DFT results

Formula  Case  Theory  Remark  Result
breaking of the Si-C bond in a cluster model of SiC or SiCO, Si(OH)3-CH2SiH3, by H2O in the aqueous phase  in neat water with 2 additional explicit waters, direct route without adduct formation  ωB97M-V/SMD//B3LYP-D4  this method missed its lab check; the change with temperature is unreliable  overall free-energy barrier ΔG‡ (80 °C, largest climb from the reactants or any earlier minimum) 201.6 kJ/mol; log₁₀(k_TST/s⁻¹) per bond (pure H₂O, 80 °C) -17.0; overall free-energy barrier ΔG‡ (160 °C, largest climb from the reactants or any earlier minimum) 216.5 kJ/mol; log₁₀(k_TST/s⁻¹) per bond (pure H₂O, 160 °C) -13.2
the aqueous cleavage of the Si-N bond of Si(NH2)3-NH2 (a cluster model of silicon nitride) by water (helped by H2SO4)  3 further explicit waters, etchant at 1 mol/L, its parts already together, associative path  ωB97M-V/SMD//B3LYP-D4  this method missed its lab check; the change with temperature is unreliable; ωB97M-V's Si-N barriers are far below those from measured etch rates  ΔG‡(80 °C, largest rise from reactants or any earlier minimum, incl. off-path) 46.6 kJ/mol; lg(k/s⁻¹) per bond from Eyring theory at 80 °C and c(preassociated etchant) = 1 mol/L 6.0; ΔG‡(160 °C, largest rise from reactants or any earlier minimum, incl. off-path) 45.7 kJ/mol; lg(k/s⁻¹) per bond from Eyring theory at 160 °C and c(preassociated etchant) = 1 mol/L 7.4
the aqueous cleavage of the Ge-O bond of Ge(OH)3-OSiH3 (a cluster model of SiGe's oxide) by HO2⁻ (keeping its O-O bond)  3 further explicit waters, etchant at 1 mol/L, associative path  ωB97M-V/SMD//B3LYP-D4  this method missed its lab check; the change with temperature is unreliable  overall free-energy barrier ΔG‡ (80 °C, largest climb from the reactants or any earlier minimum) 46.1 kJ/mol; decadic logarithm of the Eyring–Polanyi rate per bond in s⁻¹ at 80 °C with etchant at 1 mol dm⁻³ 6.0
oxidation of the Si–Si bond in the silicon cluster model Si(SiH3)2(OH)-SiH3 by HO2⁻ in aqueous solution  1 further explicit water, etchant at 1 mol/L, multistep oxidation  ωB97M-V/SMD//B3LYP-D4  this method missed its lab check; the change with temperature is unreliable; with so few waters the separated reactants lie too high, so the etchant seems too reactive  overall free-energy barrier ΔG‡ (80 °C, largest climb from the reactants or any earlier minimum) 24.0 kJ/mol; decadic logarithm of the Eyring–Polanyi rate per bond in s⁻¹ at 80 °C with etchant at 1 mol dm⁻³ 9.3
Si–N bond cleavage in the silicon oxynitride cluster model Si(OSiH3)2(NH2)-NHSiH3 by H3PO4 in aqueous solution  with 3 extra explicit water molecules and 1 M etchant, via an associative route  ωB97M-V/SMD//B3LYP-D4  this method missed its lab check; the change with temperature is unreliable; probably overstates the barrier, as another protonated group would leave first; ωB97M-V's Si-N barriers are far below those from measured etch rates  overall free-energy barrier ΔG‡ (80 °C, largest climb from the reactants or any earlier minimum) 36.5 kJ/mol; decadic logarithm of the Eyring–Polanyi rate per bond in s⁻¹ at 80 °C with etchant at 1 mol dm⁻³ 7.5; overall free-energy barrier ΔG‡ (160 °C, largest climb from the reactants or any earlier minimum) 54.9 kJ/mol; decadic logarithm of the Eyring–Polanyi rate per bond in s⁻¹ at 160 °C with etchant at 1 mol dm⁻³ 6.3
the aqueous cleavage of the Si-Si bond of Si(GeH3)2(OH)-SiH3 (a cluster model of SiGe) by HF2⁻  3 further explicit waters, etchant at 1 mol/L, associative path  ωB97M-V/SMD//B3LYP-D4  this method missed its lab check; the change with temperature is unreliable  overall free-energy barrier ΔG‡ (80 °C, largest climb from the reactants or any earlier minimum) 85.6 kJ/mol; decadic logarithm of the Eyring–Polanyi rate per bond in s⁻¹ at 80 °C with etchant at 1 mol dm⁻³ 0.2
aqueous cleavage of the Sn-O bond of Sn(OH)3-OSn(OH)2CH3 (a cluster model of a tin-oxo resist) by acid hydrolysis with H3O⁺  hydrolysis reaction, 3 additional explicit waters, etchant concentration 1 mol/L  ωB97M-V/SMD//B3LYP-D4  this method missed its lab check; the change with temperature is unreliable; the metal has fewer neighbors than in many solids, so may react far more easily than its film; the metal may hold too few waters; ωB97M-V's barriers on metals are below measured ones; forms with a further bridge, which can be much lower, were left out  overall free-energy barrier ΔG‡ (80 °C, largest climb from the reactants or any earlier minimum) 60.5 kJ/mol; decadic logarithm of the Eyring–Polanyi rate per bond in s⁻¹ at 80 °C with etchant at 1 mol dm⁻³ 3.9; overall free-energy barrier ΔG‡ (160 °C, largest climb from the reactants or any earlier minimum) 61.4 kJ/mol; decadic logarithm of the Eyring–Polanyi rate per bond in s⁻¹ at 160 °C with etchant at 1 mol dm⁻³ 5.5
aqueous cleavage of the B-O bond of B(OH)2-OH by H2O2 (keeping its O-O bond)  with 3 extra explicit water molecules and 1 M etchant, via an associative route  ωB97M-V/SMD//B3LYP-D4  this method missed its lab check; the change with temperature is unreliable  overall free-energy barrier ΔG‡ (80 °C, largest climb from the reactants or any earlier minimum) 72.4 kJ/mol; decadic logarithm of the Eyring–Polanyi rate per bond in s⁻¹ at 80 °C with etchant at 1 mol dm⁻³ 2.2
etch reaction in which HBr in water breaks the Zn-O bond of Zn(OH)(H2O)2-OZn(OH)(H2O)2 (a cluster mimicking IGZO, ITO or another oxide of In, Ga, Zn or Sn)  3 more waters included explicitly, 1 mol dm⁻³ etchant with its components already associated, metal first takes up the new ligand  ωB97M-V/SMD//B3LYP-D4  this method missed its lab check; the change with temperature is unreliable; the metal has fewer neighbors than in many solids, so may react far more easily than its film; the metal may hold too few waters; ωB97M-V's barriers on metals are below measured ones; forms with a further bridge, which can be much lower, were left out  overall free-energy barrier ΔG‡ (80 °C, largest climb from the reactants or any earlier minimum) 37.1 kJ/mol; lg(k/s⁻¹) per bond from Eyring theory at 80 °C and c(preassociated etchant) = 1 mol/L 7.4
aqueous-phase Si-H cleavage reaction between H3PO4 and the SiH(SiH3)2-H cluster representing silicon  3 more waters included explicitly, 1 mol dm⁻³ etchant, proceeds directly with no adduct  ωB97M-V/SMD//B3LYP-D4  this method missed its lab check; the change with temperature is unreliable  overall free-energy barrier ΔG‡ (80 °C, largest climb from the reactants or any earlier minimum) 123.1 kJ/mol; decadic logarithm of the Eyring–Polanyi rate per bond in s⁻¹ at 80 °C with etchant at 1 mol dm⁻³ -5.3; overall free-energy barrier ΔG‡ (160 °C, largest climb from the reactants or any earlier minimum) 137.9 kJ/mol; decadic logarithm of the Eyring–Polanyi rate per bond in s⁻¹ at 160 °C with etchant at 1 mol dm⁻³ -3.7
solution-phase oxidation by HO2⁻ of the Ge–Si linkage in Ge(SiH3)2F–SiH3 (a cluster mimicking SiGe, with water as solvent)  3 additional explicit water molecules, 1 M etchant, stepwise oxidation  ωB97M-V/SMD//B3LYP-D4  this method missed its lab check; the change with temperature is unreliable; ωB97M-V's barriers for Ge and SiGe are far above those from measured etch rates  ΔG‡(80 °C, largest rise from reactants or any earlier minimum, incl. off-path) 39.2 kJ/mol; decadic logarithm of the Eyring–Polanyi rate per bond in s⁻¹ at 80 °C with etchant at 1 mol dm⁻³ 7.1
Si-N bond scission by aqueous NH3 in Si(NHSiH3)2(OH)-NHSiH3 (a model cluster for Si3N4)  with 3 extra explicit water molecules and 1 M etchant, via an associative route  ωB97M-V/SMD//B3LYP-D4  this method missed its lab check; the change with temperature is unreliable; ωB97M-V's Si-N barriers are far below those from measured etch rates  overall free-energy barrier ΔG‡ (80 °C, largest climb from the reactants or any earlier minimum) 100.2 kJ/mol; decadic logarithm of the Eyring–Polanyi rate per bond in s⁻¹ at 80 °C with etchant at 1 mol dm⁻³ -2.0
Si(NHSiH3)2F-NHSiH3 + NH4⁺/HF2⁻ reaction in water (Si–N cleavage, silicon nitride cluster model)  3 extra explicit H2O, [preassociated etchant] = 1 M, associative mechanism  ωB97M-V/SMD//B3LYP-D4  this method missed its lab check; the change with temperature is unreliable; ωB97M-V's Si-N barriers are far below those from measured etch rates  overall free-energy barrier ΔG‡ (80 °C, largest climb from the reactants or any earlier minimum) 60.7 kJ/mol; lg(k/s⁻¹) per bond from Eyring theory at 80 °C and c(preassociated etchant) = 1 mol/L 3.9
Zn-O bond-breaking step in the etching of In, Ga, Zn or Sn oxide (e.g. IGZO or ITO, modeled by the Zn(OH)(H2O)2-OGa(OH)2(H2O) cluster) by aqueous OH⁻  hydrolysis reaction, 3 additional explicit waters, etchant concentration 1 mol/L  ωB97M-V/SMD//B3LYP-D4  this method missed its lab check; the change with temperature is unreliable; the metal has fewer neighbors than in many solids, so may react far more easily than its film; the metal may hold too few waters; ωB97M-V's barriers on metals are below measured ones; forms with a further bridge, which can be much lower, were left out  overall free-energy barrier ΔG‡ (80 °C, largest climb from the reactants or any earlier minimum) 27.9 kJ/mol; decadic logarithm of the Eyring–Polanyi rate per bond in s⁻¹ at 80 °C with etchant at 1 mol dm⁻³ 8.7
aqueous cleavage of the As-O bond of As(OH)2-OAs(OH)2 (a cluster model of the native oxide of a III-V compound of As) by HF with H3O⁺  microsolvated by 3 additional H2O, c(preassociated etchant) = 1 mol/L, direct path without an adduct  ωB97M-V/SMD//B3LYP-D4  this method missed its lab check; the change with temperature is unreliable  overall free-energy barrier ΔG‡ (80 °C, largest climb from the reactants or any earlier minimum) 61.3 kJ/mol; lg(k/s⁻¹) per bond from Eyring theory at 80 °C and c(preassociated etchant) = 1 mol/L 3.8
Si-N bond-breaking reaction in wet etching of silicon nitride by aqueous F⁻ (cluster model SiF3-NHSiH3)  no further explicit waters, etchant at 1 mol/L, associative path  ωB97M-V/SMD//B3LYP-D4  this method missed its lab check; the change with temperature is unreliable; rough, as its top isn't a saddle; with so few waters the separated reactants lie too high, so the etchant seems too reactive; ωB97M-V's Si-N barriers are far below those from measured etch rates  overall free-energy barrier ΔG‡ (80 °C, largest climb from the reactants or any earlier minimum) 219.1 kJ/mol; decadic logarithm of the Eyring–Polanyi rate per bond in s⁻¹ at 80 °C with etchant at 1 mol dm⁻³ -19.5
H3O⁺-mediated hydrolysis of the Si–O bond of the SiO_xN_y model cluster Si(NH2)(OH)2-OSiH3 in water  with 3 extra explicit water molecules and 1 M etchant, via an associative route  ωB97M-V/SMD//B3LYP-D4  this method missed its lab check; the change with temperature is unreliable; probably overstates the barrier, as another protonated group would leave first  overall free-energy barrier ΔG‡ (80 °C, largest climb from the reactants or any earlier minimum) 34.4 kJ/mol; decadic logarithm of the Eyring–Polanyi rate per bond in s⁻¹ at 80 °C with etchant at 1 mol dm⁻³ 7.8; overall free-energy barrier ΔG‡ (160 °C, largest climb from the reactants or any earlier minimum) 51.3 kJ/mol; decadic logarithm of the Eyring–Polanyi rate per bond in s⁻¹ at 160 °C with etchant at 1 mol dm⁻³ 6.8
the aqueous cleavage of the Si-O bond of Si(OH)3-OSiH3 (a cluster model of SiO2) by water  4 further explicit waters, in pure water, associative path  ωB97M-V/SMD//B3LYP-D4  this method missed its lab check; the change with temperature is unreliable  overall free-energy barrier ΔG‡ (80 °C, largest climb from the reactants or any earlier minimum) 97.5 kJ/mol; log₁₀(k_TST/s⁻¹) per bond (pure H₂O, 80 °C) -1.6; overall free-energy barrier ΔG‡ (160 °C, largest climb from the reactants or any earlier minimum) 115.4 kJ/mol; log₁₀(k_TST/s⁻¹) per bond (pure H₂O, 160 °C) -1.0
reaction of the SiGe oxide model cluster GeF3-OSiH3 with HF and H3O⁺ in water that breaks the Ge–O bond  3 extra explicit H2O, [preassociated etchant] = 1 M, associative mechanism  ωB97M-V/SMD//B3LYP-D4  this method missed its lab check; the change with temperature is unreliable; rough, as its top isn't a saddle  overall free-energy barrier ΔG‡ (80 °C, largest climb from the reactants or any earlier minimum) 51.9 kJ/mol; lg(k/s⁻¹) per bond from Eyring theory at 80 °C and c(preassociated etchant) = 1 mol/L 5.2
the aqueous cleavage of the Ge-H bond of Ge(SiH3)(OH)2-H (a cluster model of SiGe) by F⁻  3 further explicit waters, etchant at 1 mol/L, associative path  ωB97M-V/SMD//B3LYP-D4  this method missed its lab check; the change with temperature is unreliable; ωB97M-V's barriers for Ge and SiGe are far above those from measured etch rates  overall free-energy barrier ΔG‡ (80 °C, largest climb from the reactants or any earlier minimum) 144.9 kJ/mol; decadic logarithm of the Eyring–Polanyi rate per bond in s⁻¹ at 80 °C with etchant at 1 mol dm⁻³ -8.6
the aqueous cleavage of the Si-N bond of Si(NH2)(OH)2-NHSiH3 (a cluster model of silicon nitride) by water (helped by H3PO4)  3 further explicit waters, etchant at 1 mol/L, associative path  ωB97M-V/SMD//B3LYP-D4  this method missed its lab check; the change with temperature is unreliable; probably overstates the barrier, as another protonated group would leave first; ωB97M-V's Si-N barriers are far below those from measured etch rates  ΔG‡(80 °C, largest rise from reactants or any earlier minimum, incl. off-path) 44.8 kJ/mol; decadic logarithm of the Eyring–Polanyi rate per bond in s⁻¹ at 80 °C with etchant at 1 mol dm⁻³ 6.2; ΔG‡(160 °C, largest rise from reactants or any earlier minimum, incl. off-path) 44.5 kJ/mol; decadic logarithm of the Eyring–Polanyi rate per bond in s⁻¹ at 160 °C with etchant at 1 mol dm⁻³ 7.6
Zr–O bond cleavage in ZrF3-OZr(OH)3 (a cluster model of ZrO2) by OH⁻ in aqueous solution  hydrolysis reaction, 3 additional explicit waters, etchant concentration 1 mol/L  ωB97M-V/SMD//B3LYP-D4  this method missed its lab check; the change with temperature is unreliable; the metal has fewer neighbors than in many solids, so may react far more easily than its film; the metal may hold too few waters; ωB97M-V's barriers on metals are below measured ones; forms with a further bridge, which can be much lower, were left out  overall free-energy barrier ΔG‡ (80 °C, largest climb from the reactants or any earlier minimum) 63.3 kJ/mol; decadic logarithm of the Eyring–Polanyi rate per bond in s⁻¹ at 80 °C with etchant at 1 mol dm⁻³ 3.5
Zr-N bond-breaking reaction in wet etching of an oxidized zirconium nitride surface (modeled as the cluster Zr(OH)3-NHZr(OH)3) by aqueous HCl  3 more waters included explicitly, 1 mol dm⁻³ etchant with its components already associated, metal first takes up the new ligand  ωB97M-V/SMD//B3LYP-D4  this method missed its lab check; the change with temperature is unreliable; rough, as its top isn't a saddle; the metal has fewer neighbors than in many solids, so may react far more easily than its film; the metal may hold too few waters; ωB97M-V's barriers on metals are below measured ones; forms with a further bridge, which can be much lower, were left out  overall free-energy barrier ΔG‡ (80 °C, largest climb from the reactants or any earlier minimum) 69.9 kJ/mol; lg(k/s⁻¹) per bond from Eyring theory at 80 °C and c(preassociated etchant) = 1 mol/L 2.5
the aqueous cleavage of the Ge-O bond of Ge(OH)2F-OSiH3 (a cluster model of SiGe's oxide) by OH⁻  3 further explicit waters, etchant at 1 mol/L, associative path  ωB97M-V/SMD//B3LYP-D4  this method missed its lab check; the change with temperature is unreliable  overall free-energy barrier ΔG‡ (80 °C, largest climb from the reactants or any earlier minimum) 52.6 kJ/mol; decadic logarithm of the Eyring–Polanyi rate per bond in s⁻¹ at 80 °C with etchant at 1 mol dm⁻³ 5.1
aqueous oxidation of the Si-Si bond of SiF2-Si on an edge of a ten-atom cage cut from silicon and capped with H, as on a (100) face (a cluster model of silicon) by peracetic acid  3 additional explicit water molecules, 1 M etchant, stepwise oxidation  ωB97M-V/SMD//B3LYP-D4  this method missed its lab check; the change with temperature is unreliable  overall free-energy barrier ΔG‡ (80 °C, largest climb from the reactants or any earlier minimum) 61.6 kJ/mol; decadic logarithm of the Eyring–Polanyi rate per bond in s⁻¹ at 80 °C with etchant at 1 mol dm⁻³ 3.8
aqueous cleavage of the Si-O bond of Si(OH)2-O in the ring Si(OH)2O(SiH2O)2 (a cluster model of strained SiO2) by HF with H3O⁺  3 extra explicit H2O, [preassociated etchant] = 1 M, associative mechanism  ωB97M-V/SMD//B3LYP-D4  this method missed its lab check; the change with temperature is unreliable  overall free-energy barrier ΔG‡ (80 °C, largest climb from the reactants or any earlier minimum) 73.4 kJ/mol; lg(k/s⁻¹) per bond from Eyring theory at 80 °C and c(preassociated etchant) = 1 mol/L 2.0
the aqueous cleavage of the Si-H bond of Si(OH)-H on an edge of a ten-atom cage cut from silicon and capped with H, as on a (100) face (a cluster model of silicon) by OH⁻  3 further explicit waters, etchant at 1 mol/L, associative path  ωB97M-V/SMD//B3LYP-D4  this method missed its lab check; the change with temperature is unreliable  overall free-energy barrier ΔG‡ (80 °C, largest climb from the reactants or any earlier minimum) 66.8 kJ/mol; decadic logarithm of the Eyring–Polanyi rate per bond in s⁻¹ at 80 °C with etchant at 1 mol dm⁻³ 3.0
aqueous cleavage of the Si-N bond of Si(OH)2-NH in the ring Si(OH)2NH(SiH2NH)3 (a cluster model of silicon nitride) by water  model with 3 extra explicit waters, reacting associatively in pure water  ωB97M-V/SMD//B3LYP-D4  this method missed its lab check; the change with temperature is unreliable; a lower path may exist; ωB97M-V's Si-N barriers are far below those from measured etch rates  overall free-energy barrier ΔG‡ (80 °C, largest climb from the reactants or any earlier minimum) 99.5 kJ/mol; log₁₀(k_TST/s⁻¹) per bond (pure H₂O, 80 °C) -1.9; overall free-energy barrier ΔG‡ (160 °C, largest climb from the reactants or any earlier minimum) 117.5 kJ/mol; log₁₀(k_TST/s⁻¹) per bond (pure H₂O, 160 °C) -1.2
H3O⁺-assisted hydrolysis of Al(OH)F(H2O)–OAl(OH)2(H2O) (a cluster mimicking Al2O3) at the Al–O bond in water  hydrolysis reaction, 3 additional explicit waters, etchant concentration 1 mol/L  ωB97M-V/SMD//B3LYP-D4  this method missed its lab check; the change with temperature is unreliable; the metal has fewer neighbors than in many solids, so may react far more easily than its film; the metal may hold too few waters; ωB97M-V's barriers on metals are below measured ones; forms with a further bridge, which can be much lower, were left out  overall free-energy barrier ΔG‡ (80 °C, largest climb from the reactants or any earlier minimum) 65.4 kJ/mol; decadic logarithm of the Eyring–Polanyi rate per bond in s⁻¹ at 80 °C with etchant at 1 mol dm⁻³ 3.2; overall free-energy barrier ΔG‡ (160 °C, largest climb from the reactants or any earlier minimum) 69.3 kJ/mol; decadic logarithm of the Eyring–Polanyi rate per bond in s⁻¹ at 160 °C with etchant at 1 mol dm⁻³ 4.6
cleavage of the Si-N bond in Si(NHSiH3)3-NH2 (Si3N4 cluster model) by aqueous F⁻ in the presence of NH4⁺  3 extra explicit H2O, [preassociated etchant] = 1 M, associative mechanism  ωB97M-V/SMD//B3LYP-D4  this method missed its lab check; the change with temperature is unreliable; ωB97M-V's Si-N barriers are far below those from measured etch rates  overall free-energy barrier ΔG‡ (80 °C, largest climb from the reactants or any earlier minimum) 55.5 kJ/mol; lg(k/s⁻¹) per bond from Eyring theory at 80 °C and c(preassociated etchant) = 1 mol/L 4.7
Si-N bond scission by aqueous HF in Si(NH2)(OH)2-NHSiH3 (a model cluster for Si3N4)  with 3 extra explicit water molecules and 1 M etchant, via an associative route  ωB97M-V/SMD//B3LYP-D4  this method missed its lab check; the change with temperature is unreliable; probably overstates the barrier, as another protonated group would leave first; ωB97M-V's Si-N barriers are far below those from measured etch rates  overall free-energy barrier ΔG‡ (80 °C, largest climb from the reactants or any earlier minimum) 63.2 kJ/mol; decadic logarithm of the Eyring–Polanyi rate per bond in s⁻¹ at 80 °C with etchant at 1 mol dm⁻³ 3.5
H3O⁺-assisted hydrolysis of Si(NH2)3–NHSi(CH3)3 (a cluster mimicking SiCN) at the Si–N bond in water  with 3 extra explicit water molecules and 1 M etchant, via an associative route  ωB97M-V/SMD//B3LYP-D4  this method missed its lab check; the change with temperature is unreliable; probably overstates the barrier, as another protonated group would leave first; ωB97M-V's Si-N barriers are far below those from measured etch rates  overall free-energy barrier ΔG‡ (80 °C, largest climb from the reactants or any earlier minimum) 58.8 kJ/mol; decadic logarithm of the Eyring–Polanyi rate per bond in s⁻¹ at 80 °C with etchant at 1 mol dm⁻³ 4.2; overall free-energy barrier ΔG‡ (160 °C, largest climb from the reactants or any earlier minimum) 61.1 kJ/mol; decadic logarithm of the Eyring–Polanyi rate per bond in s⁻¹ at 160 °C with etchant at 1 mol dm⁻³ 5.6